With r²SCAN, we obtain for a Zn atom (bonded to 4 O; 3.80 Å from the defect) at an O vacancy (charge +2; the missing O was bonded to 2 In and 1 Zn; nearest metals In at 1.7 Å, In at 2.4 Å, Zn at 2.8 Å, Ga at 3.1 Å and Zn at 3.5 Å) in amorphous multicomponent oxide with In, Ga and Zn cations in a mole ratio of 2:1:2 (remark: not checked against measurements; a learned potential made the glass; without the cell's charged background, about 0.2 eV higher per unit of positive charge; with the core hole its sign may differ) a Zn 1s XPS binding energy shift (initial-state approximation) referenced to the mean of all Zn sites in the defect-free film of 0.11 eV and an initial-state Zn 1s core-level binding energy shift relative to the same atom in the defect-free structure of 0.00 eV.
With r²SCAN, we obtain for a Zn atom (bonded to 4 O; 2.46 Å from the defect) at interstitial H (charge -1; as a hydroxyl; nearest metals Zn at 2.5 Å, Zn at 2.6 Å, Ga at 2.7 Å, In at 2.7 Å and In at 2.8 Å) in amorphous multicomponent oxide with In, Ga and Zn cations in a mole ratio of 5:1:6 (remark: not checked against measurements; a learned potential made the glass; it may ionize in a larger cell; metals trap two of the electrons, and in HSE06 such forms are almost never as stable as charge +1; includes a lasting rearrangement of the glass; without the cell's charged background, about 0.2 eV higher per unit of positive charge; with the core hole its sign may differ) a Zn 1s XPS binding energy shift (initial-state approximation) referenced to the mean of all Zn sites in the defect-free film of 0.12 eV and an initial-state Zn 1s core-level binding energy shift relative to the same atom in the defect-free structure of 0.13 eV.
Calculations on a Zn atom (bonded to 4 O; 2.46 Å from the defect) at interstitial H (charge -1; as H on metal; nearest metals Zn at 1.7 Å, Ga at 1.7 Å, Zn at 2.5 Å, Ga at 2.9 Å and Ga at 3.1 Å) in amorphous Ga-Zn-O with Ga:Zn = 5:1 with r²SCAN (remark: not checked against measurements; a learned potential made the glass; usually not the lowest form at this charge; without the cell's charged background, about 0.2 eV higher per unit of positive charge; with the core hole its sign may differ) yield a Zn 1s XPS binding energy shift (initial-state approximation) referenced to the mean of all Zn sites in the defect-free film of -0.35 eV and an initial-state Zn 1s core-level binding energy shift relative to the same atom in the defect-free structure of -0.12 eV.
Calculations on a Zn atom (bonded to 4 O; 3.59 Å from the defect) at an O vacancy (charge 0; the missing O was bonded to 4 Zn; nearest metals Zn at 1.5 Å, Zn at 1.7 Å, Zn at 2.4 Å, Zn at 2.9 Å and Zn at 3.0 Å) in amorphous Ga-Zn-O with Ga:Zn = 1:5 with r²SCAN (remark: not checked against measurements; a learned potential made the glass; includes a lasting rearrangement of the glass; with the core hole its sign may differ) yield a Zn 1s XPS binding energy shift (initial-state approximation) referenced to the mean of all Zn sites in the defect-free film of -0.38 eV and an initial-state Zn 1s core-level binding energy shift relative to the same atom in the defect-free structure of 0.06 eV.
Calculations on a Zn atom (bonded to 4 O; 3.60 Å from the defect) at an O vacancy holding one H (charge -1; as H on metal; the missing O was bonded to 1 In, 1 Ga and 1 Zn; nearest metals Ga at 1.5 Å, In at 1.8 Å, Zn at 2.3 Å, In at 3.4 Å and Ga at 3.6 Å) in amorphous In-Ga-Zn oxide (In:Ga:Zn = 1:4:1) with r²SCAN (remark: not checked against measurements; a learned potential made the glass; metals trap two of the electrons, and in HSE06 such forms are almost never as stable as charge +1; without the cell's charged background, about 0.2 eV higher per unit of positive charge; with the core hole its sign may differ) yield a Zn 1s XPS binding energy shift (initial-state approximation) referenced to the mean of all Zn sites in the defect-free film of 0.01 eV and an initial-state Zn 1s core-level binding energy shift relative to the same atom in the defect-free structure of -0.07 eV.
With r²SCAN, we obtain for a Zn atom (bonded to 4 O; to 5 O without the defect; 3.31 Å from the defect) at interstitial H (charge -1; as a hydroxyl; nearest metals Zn at 2.5 Å, Zn at 2.7 Å, In at 2.7 Å, In at 3.0 Å and In at 3.0 Å) in amorphous In-Zn-O with In:Zn = 2:1 (remark: not checked against measurements; a learned potential made the glass; the structure isn't a minimum in HSE06; it may ionize in a larger cell; metals trap two of the electrons, and in HSE06 such forms are almost never as stable as charge +1; includes a lasting rearrangement of the glass; without the cell's charged background, about 0.2 eV higher per unit of positive charge; with the core hole its sign may differ) a Zn 1s XPS binding energy shift (initial-state approximation) referenced to the mean of all Zn sites in the defect-free film of -0.06 eV and an initial-state Zn 1s core-level binding energy shift relative to the same atom in the defect-free structure of 0.04 eV.
Calculations on a Zn atom (with a share of the trapped electrons; neighbours O at 1.98, 2.08 and 2.16 Å; nearest metal Zn at 2.58 Å; 1.58 Å from the defect) at an O vacancy with one H 2.2 Å away (charge -1; as H on metal; the missing O was bonded to 4 Zn; the metals nearest to the vacant site are Zn at 1.6 Å, Zn at 1.6 Å, Zn at 1.9 Å, Zn at 2.3 Å and Zn at 3.4 Å) in amorphous In-Zn-O with In:Zn = 1:5 with r²SCAN (remark: not checked against measurements; a learned potential made the glass; it may ionize in a larger cell; metals trap two of the electrons, and in HSE06 such forms are almost never as stable as charge +1; without the cell's charged background, about 0.2 eV higher per unit of positive charge; with the core hole its sign may differ) yield a Zn 1s XPS binding energy shift (initial-state approximation) referenced to the mean of all Zn sites in the defect-free film of 0.81 eV and an initial-state Zn 1s core-level binding energy shift relative to the same atom in the defect-free structure of 0.92 eV.
Calculations on a Zn atom (bonded to 4 O; 3.55 Å from the defect) at an O vacancy holding one H (charge -1; as H on metal; the missing O was bonded to 1 In, 1 Ga and 1 Zn; nearest metals Ga at 1.8 Å, Zn at 2.1 Å, In at 2.6 Å, Zn at 3.0 Å and Ga at 3.2 Å) in amorphous In-Ga-Zn oxide (In:Ga:Zn = 1:2:1) with r²SCAN (remark: not checked against measurements; a learned potential made the glass; it may ionize in a larger cell; metals trap two of the electrons, and in HSE06 such forms are almost never as stable as charge +1; without the cell's charged background, about 0.2 eV higher per unit of positive charge; with the core hole its sign may differ) yield a Zn 1s XPS binding energy shift (initial-state approximation) referenced to the mean of all Zn sites in the defect-free film of -0.24 eV and an initial-state Zn 1s core-level binding energy shift relative to the same atom in the defect-free structure of -0.07 eV.